DFT results

Cd₅SeS₄ in No. 160 | HSE06 with spin-orbit coupling where it matters, averaged at 300 K | avg. mh* at the HSE06 level 0.64 m_e